TbHICl [R3m, no. 160]; r2SCAN+rVV10; m$_e$* (∥ ab) 1.6 m_e; electron effective mass along [001] 1.0 m_e
Pa3Pu2O9 [I-4m2]; r2SCAN+U; volume 14.6 A^3/atom
SrMgAgAl2 [Imm2]; r2SCAN meta-GGA; formation energy per atom -0.24 eV per atom
SrIn$_2$O$_4$ [Fd$\bar{3}$m, no. 227]; r2SCAN + SOC; r2SCAN+SOC band gap 2.38 eV [experimental value: SrIn2O4 (tunnel structure, Pnma): band gap = 3.6 eV]
Co$_3$OF$_5$ [Amm2, no. 38]; r2SCAN+U; electron density-of-states effective mass 12 m_e; effective conduction band density of states (300 K) 1e+21 cm^-3; energy difference from the first conduction band to the next with the same spin 0.14 eV; energy distance to the bottom of the conduction band of opposite spin 2.19 eV; effective mass (holes) 14 m_e; valence-band density-of-states effective mass 8.4 m_e
Sr$_2$Pt$_2$Ga$_3$Sn [Cm, no. 8]; r2SCAN meta-GGA; computed energy gap including spin-orbit interaction 0.00 eV
K$_5$TcO$_4$Cl$_2$ [Amm2, no. 38]; r2SCAN meta-GGA; m$_h$* along b 30 m_e
SrGeWO$_6$ [P312, no. 149]; r2SCAN meta-GGA; electron density-of-states effective mass 1.1 m_e; effective conduction band density of states (300 K) 2.9e+19 cm^-3; splitting between the lowest and second-lowest conduction bands 1.30 eV; effective mass (holes) 5.5 m_e; valence-band density-of-states effective mass 13 m_e; hole effective density of states (Nv) at 300 K 1.2e+21 cm^-3
ordered TiPdCuGa$_{0.5}$Al$_{0.5}$ [P$\bar{4}$m2, no. 115]; r2SCAN meta-GGA; λ at the reflectance dip 500 nm; reflectance at the dip minimum 39 %
C$_4$H$_{10}$N$_8$O$_6$Sr [P$\bar{1}$, no. 2]; r2SCAN+rVV10; elastic stiffness constant C$_{24}$ -10.5 GPa; elastic stiffness constant C$_{25}$ 4.6 GPa; elastic stiffness constant C$_{26}$ -21.1 GPa; elastic stiffness constant C$_{34}$ -21.0 GPa; elastic stiffness constant C$_{35}$ 3.9 GPa; elastic stiffness constant C$_{36}$ -3.2 GPa
C$_5$H$_5$N$_5$O [P2$_1$/c, no. 14]; HSE06 hybrid DFT; computed bandgap 4.33 eV
Rb$_3$TlPu$_2$Se$_6$ [C2/m, no. 12]; r2SCAN+rVV10; valence-band hole effective mass at an angle of 20° to a 1.1 m_e; m$_h$* along b 3.2 m_e; valence-band hole effective mass at an angle of 20° to the reciprocal axis c* 6.9 m_e